Simulation summary

compound & space group & case & functional & remark & result \\
\hline
niobium metal & Im-3m & substitutional Ru on the Nb site at the maximum of the generalized stacking fault energy (GSFE) curve for 1/2[1-11] slip on the (110) plane & r2SCAN & not checked against measurements & segregation energy at the site closest to the fault plane (negative = bound) 0.284 eV; segregation energy at the lowest-energy site near the fault (negative = bound) 0.016 eV; Δγ per 1% of sites (dilute random solution estimate) 17.8 mJ/m² \\
α-quartz germanium oxide & P3$_{1}$21 & Y–Al complex (Y$_\text{Ge}$–Al$_\text{Ge}$), charge-state-specific ground-state geometry & HSE06 & the supercell may bias an open shell's anisotropy; not checked against measurements & lowest diagonal component of the elastic dipole tensor in its principal axes, for charge state -1 and a Fermi level at the valence band edge (positive if it swells the crystal) 3.8 eV; median eigenvalue of P$_{ij}$ for q = -1 and E$_{F}$ = E$_{v}$ (positive = lattice expansion) 5.4 eV; highest principal component of the elastic dipole tensor, P$_{max}$ (charge state -1, Fermi level at the valence band maximum, positive for expansion of the host) 9.8 eV \\
the reaction Mo(N(CH3)2)4(g) + 16 H2O(g) → Mo(s) + 8 CO2(g) + 28 H2(g) + 2 N2(g) & - & - & ωB97M-V with measured sublimation enthalpies & this method missed its lab check & ΔH_298K for the reaction 6.95 eV \\
zinc-blende GaP & F-43m & Hg on Ga's site, charge 0, spin 1/2, about Cs symmetry & DD-PBE0 on HSE06 geometries & probably depends on the cell's size; sensitive to the k-mesh & total gallium spin population 0.09 electrons; total mercury spin population 0.04 electrons; total phosphorus spin population 0.86 electrons \\
amorphous In-Ga-Zn oxide (In:Ga:Zn = 1:2:1) & - & O atom (bonded to 2 In, 1 Ga and 1 Zn; to 1 In, 1 Ga and 1 Zn without the defect; 2.86 Å from the defect) at interstitial H (charge -1; as a hydroxyl; nearest metals Zn at 2.3 Å, Zn at 2.4 Å, Zn at 2.6 Å, Ga at 2.8 Å and Ga at 3.5 Å) & r2SCAN & not checked against measurements; a learned potential made the glass; metals trap two of the electrons, and in HSE06 such forms are almost never as stable as charge +1; includes a lasting rearrangement of the glass; without the cell's charged background, about 0.2 eV higher per unit of positive charge; with the core hole its sign may differ & initial-state contribution to the O 1s binding energy shift from the average over O atoms in the defect-free film -0.28 eV; O 1s binding energy shift in the initial-state approximation, relative to the same atom without the defect -0.04 eV \\
reaction Ta((CH3)3CN)* → Ta* + (CH3)3CN* on Al-terminated Al3Ta(110) precovered with 17.2 Al per nm² & - & cell cross-section 1.4 nm^2 & harmonic transition-state theory on optB88-vdW//rev-vdW-DF2 & the same calculation in rev-vdW-DF2 missed its lab check on clean surfaces' barriers; the surface itself rearranges; the layer rearranges into a higher form than its reference, and a lower one may exist; an adsorbed state may be short-lived; the barrier may be far too high, as the path may not begin at the reactant's lowest pose; a lower path, on which other bonds change too, may exist; only an estimate, as no saddle converged & log10 of the forward rate constant in s⁻¹ at 200 °C -14.2; log10 of the forward rate constant in s⁻¹ at 300 °C -9.3; log10 of the forward rate constant in s⁻¹ at 400 °C -5.8 \\
the reaction Al(CH3CH(CH2)CH3)Cl* → Al(CH3CH(CH2)CH3)* + Cl* on Al/Cu-terminated θ-CuAl2(101) & - & - & harmonic transition-state theory on rev-vdW-DF2 & this method missed its lab check on barriers & log10 of the forward rate constant in s⁻¹ at 200 °C 8.9; log10 of the forward rate constant in s⁻¹ at 300 °C 9.6; log10 of the forward rate constant in s⁻¹ at 400 °C 10.1; 300 °C reverse rate constant per site at unit coverages, log10(k/s⁻¹) 9.8 \\
bixbyite yttrium(III) oxide & - & Zr–Hf complex (Zr$_\text{Y}$–Hf$_\text{Y}$), charge +1, spin 1/2, on the Y site with 6 O at a mean 2.28 Å and the Y site with 6 O at a mean 2.28 Å, about C1 symmetry, nucleus: Hf with 6 O at 2.09 to 2.13 Å, part of the defect, 4.04 Å from the atom with the most spin & PBEsol on HSE06 geometries & - & local spin population from Voronoi analysis 0.010 electrons \\
gaseous Ti(CH2tBu)Cl3 & - & name: trichloro(neopentyl)titanium & ωB97M-V//ωB97X-D3(BJ) & not checked against measurements & vertical ionization energy 9.90 eV; E(neutral) − E(anion) with both at the neutral equilibrium geometry 1.93 eV; EA_ad 2.49 eV; VDE (anion) 2.89 eV \\
extra C atom at an interstitial site near the amorphous Al$_{2}$O$_{3}$/amorphous InGaZn$_{4}$O$_{7}$ interface & - & 5.5 Å into the amorphous Al2O3 from interface 2, bonded to 1 Al + 2 O at charge +2 & r2SCAN & one site in one model; shallow levels aren't counted & q for E$_{VBM}$ ≤ E$_{F}$ ≤ E$_{CBM}$ in a-InGaZn$_{4}$O$_{7}$ 2 e \\
amorphous In-Ga-Zn oxide (In:Ga:Zn = 2:1:2) & - & In atom (bonded to 6 O; 3.98 Å from the defect) at an O vacancy (charge +2; the missing O was bonded to 2 In, 1 Ga and 1 Zn; nearest metals Ga at 1.6 Å, Zn at 2.1 Å, In at 2.6 Å, In at 2.8 Å and Zn at 3.4 Å) & HSE06 on r2SCAN geometries & such values missed their lab check, which had only other elements; a learned potential made the glass & nuclear quadrupole interaction constant C_Q(¹¹⁵In) -200 MHz \\
gas-phase ion-pair formation e⁻ + ZrH(iPr)3 → Zr(iPr)3⁺ (rearranged) + H⁻ + e⁻ & - & - & PBE0-D3(BJ)//ωB97X-D3(BJ) & not checked against measurements & reaction threshold energy from thermochemistry at 0 K 7.27 eV \\
h-BN & P63/mmc & O on N's site next to Si on B's site, at the measured lattice, charge +1, spin 1/2, about Cs symmetry, nucleus: B with 3 N at 1.44 to 1.45 Å, 3.21 Å from the atom with the most spin, mean of 2 alike & HSE06 & in a test radical the isotropic part was over 25% off the all-electron value & principal ¹¹B hyperfine coupling constant of smallest magnitude 0.44 MHz; boron-11 HFC principal value (second largest in magnitude) -2.28 MHz; largest-magnitude principal value of A(¹¹B) -3.35 MHz; core-polarization correction to the ¹¹B Fermi-contact hyperfine coupling -0.17 MHz \\
gaseous PH(NEt2)2 & - & name: bis(diethylamino)phosphine & B2GP-PLYP-D3(BJ)//ωB97X-D3(BJ) & not checked against measurements & vertical ionization energy 7.81 eV; adiabatic ionization energy (AIE) 6.94 eV \\
pristine (10-10) face of GaN & - & ordered monolayer of the sulfonic acid C6H6O3S (R-SO3H → RSO3* + H*, R = phenyl, H* on a surface anion), 3.04 molecules/nm², 1 per cell & optB88-vdW on rev-vdW-DF2 geometries & this kind of calculation missed its lab check; such changes were mostly too negative & change in work function after coating, taken as the vacuum-level step with band bending neglected -1.23 eV \\
reaction Cu(hfac)(cod)* + O* → Cu(cod)* + CF3C(O)2CHC(CF3)O* on Cu(111) & - & cod: 1,5-cyclooctadiene, hfac: hexafluoroacetylacetonate & rev-vdW-DF2 & this method missed its lab check; the saddle is only one stage's, and another may be higher; a lower minimum lies just before the saddle; DFT didn't follow the whole path; the top lies below the separated reactants or products & activation energy relative to the separately adsorbed reactants -0.08 eV \\
bare Si(100), with buckled dimers (p(2×2)) & - & one impact of a neutral 50 eV Ar atom, incident along the normal, on a line that passes 1.79 Å from Si at the top and 0.84 Å from Si 1.4 Å below the top, slab at 0 K & RPBE on r2SCAN geometries & not checked against measurements; not converged with the k-mesh; one trajectory, not a mean & E$_{final}$ − E$_{initial}$ (relaxed slab + outgoing species at rest vs. untouched slab + free projectile) 10.31 eV \\
surface-hydroxylated (0001) α-Al$_{2}$O$_{3}$ (areal density of bridging OH = 15.3 nm⁻²) & - & Al atom (in AlHO; bonded to O, and to 3 O of the surface) of the adsorbed product of the step (O)2AlCl* + H2O → (O)2Al(OH)* + HCl (earlier: AlCl3 monomer binds at O-H and loses Cl as HCl, then the grafted group loses Cl as HCl to another O-H), surface coverage 0.73 nm⁻² & HSE06 ΔSCF on r2SCAN+rVV10 geometries & its lab check passed, but had no case like this; the product may have lower forms & Al 2p3/2 relative binding energy (substrate line set to zero) 0.00 eV \\
4H-carborundum & P6$_{3}$mc & Cu-on-Si substitution, 4H, hex. Si site, net charge -2, 1 unpaired spin, 1E+20 defects/cc, excl. free-carrier scattering, orientation avg. & r2SCAN + T-matrix and Boltzmann transport & this method missed its lab check on dopants that give free carriers; the defect's scattering is probably a little low; leaves out scattering by the defect's spin or reorientation; rough, as its electronic state depends on the k-points; sensitive to a small gap between the defect's levels & phonon thermal conductivity at 300 K with defect-induced force-constant changes but no mass difference 183 W/(m K) \\
non-polar orthorhombic (Pbcn) HfO2 with La on 6.25% of the cation sites and compensating vacancies on 1.56% of the O sites & - & clamped to the polar phase's (001) plane at -3% biaxial strain, in its own lowest orientation, one quasi-random Hf30La2O63 cell & r2SCAN+rVV10 & not checked against measurements & smallest pseudocubic lattice constant 4.892 Å; second-longest pseudocubic lattice parameter 5.106 Å; largest pseudocubic lattice parameter 5.766 Å \\
rock-salt AlN co-doped with 16.7 at.% Be and 16.7 at.% Zr (cation basis) & - & relaxed lattice parameters and positions (zero stress), one Al$_{32}$Be$_{8}$Zr$_{8}$N$_{48}$ SQS, no configurational averaging & r2SCAN+rVV10 & this method missed its lab check & energy relative to the wurtzite phase 241.6 meV per formula unit \\
2H-tungsten disulphide & P6$_{3}$/mmc & C-on-W substitution & HSE06 & this charge state isn't settled & d$_{NN}$(C–S) at q = -4 1.74 Å; displacement of C from the lattice site in charge state -4 1.20 Å \\
monoclinic zirconium oxide & - & Ge–Al complex (Ge$_\text{Zr}$–Al$_\text{Zr}$), charge 0, spin 1/2, about C1 symmetry, nucleus: Al with 6 O at 1.88 to 2.01 Å, part of the defect, 1.93 Å from the atom with the most spin & DD-PBE0 on HSE06 geometries & a lower, rearranged state exists; the isotropic part lacks core polarization & a$_{iso}$(²⁷Al) -21.1 MHz; ²⁷Al anisotropic hyperfine constant b (A∥ = a + 2b) 1.11 MHz \\
NbAl3 & I4/mmm & P trapped at a vacancy of Al, the lowest of the inequivalent Al sites & RPBE on rescaled r2SCAN geometries & not checked against measurements; includes the vacancy's move to another kind of site & log₁₀(N$_{vac}$/N$_{host}$) for a trapped P fraction of 0.5 at T = 100 °C -70.6; log₁₀(N$_{vac}$/N$_{host}$) for a trapped P fraction of 0.5 at T = 400 °C -39.4; log₁₀(N$_{vac}$/N$_{host}$) for a trapped P fraction of 0.5 at T = 800 °C -24.9 \\